First-principles data

Compound	System	Theory	Remark	Tungsten–hydrogen bond length [angstrom]	Minimum W–W bond length [angstrom]	Largest bonded W–W distance [angstrom]	W–C bond length to the adsorbate [angstrom]
uncovered (110) face of tungsten	surface W atom (bonded to H and 10 W, and to C of the adsorbate; level with the adsorbate-free surface's top heavy atom) beside intact adsorbed (benzene)(1,3-cyclohexadiene)ruthenium, coverage 0.88 × 10¹⁴ cm⁻²	r2SCAN+rVV10	partly dissociated, with a bond stretched by over 18%	2.05	2.66	3.18	2.28